Simulation summary

compound  space group  observed  functional  result
tetragonal EuGe2Ni2  I4/mmm  -  DFT (r2SCAN)  density 8.16 g/cm^3; E_hull (compound itself excluded from the hull) -33 meV per atom; cohesive energy 4.45 eV/atom; Fermi-level density of states 0.84 per eV per atom
PbAl2Te4  I422  -  r²SCAN+rVV10  density 5.72 g/cm^3; E_hull (compound itself excluded from the hull) 33 meV per atom; cohesive energy 3.44 eV/atom
trigonal Fe2O6Os  P-31m  -  r²SCAN+U  density 7.21 g/cm^3; E_hull (compound itself excluded from the hull) 35 meV per atom; Fermi-level density of states 0.13 per eV per atom
tetragonal HgS4SnTl2  I-42m  density = 6.876 g/cm³ (tetragonal, calculated from X-ray cell)  r²SCAN+rVV10  density 6.98 g/cm^3; E_hull (compound itself excluded from the hull) 15 meV per atom; cohesive energy 3.09 eV/atom
CsRb2YF6  P-31c  -  DFT (r2SCAN)  density 3.41 g/cm^3; E_hull (compound itself excluded from the hull) 30 meV per atom; cohesive energy 4.69 eV/atom
LuAgF4  P4/nbm  -  DFT (r2SCAN)  density 7.15 g/cm^3; E_hull (compound itself excluded from the hull) 32 meV per atom; cohesive energy 5.08 eV/atom
trigonal Mn5P2Te2  P-3m1  -  DFT (r2SCAN)  density 5.55 g/cm^3; cohesive energy 3.59 eV/atom; Fermi-level density of states 0.034 per eV per atom
rhombohedral BiBr6Y  R3  -  DFT (PBE)  density 3.81 g/cm^3; E_hull (compound itself excluded from the hull) -2 meV per atom; cohesive energy 3.23 eV/atom
MgFe2O4  Fd-3m  density = 4.52 g/cm³ (spinel, X-ray density)  r²SCAN+U  density 4.38 g/cm^3; E_hull (compound itself excluded from the hull) 39 meV per atom
rhombohedral HoS3Sc  R32  -  DFT (r2SCAN)  density 4.41 g/cm^3; E_hull (compound itself excluded from the hull) 41 meV per atom
tetragonal CdF4Fe  I4/mcm  -  r²SCAN+U  density 5.47 g/cm^3
rhombohedral HfO4U  R-3m  -  r²SCAN+U  density 10.86 g/cm^3; E_hull (compound itself excluded from the hull) 104 meV per atom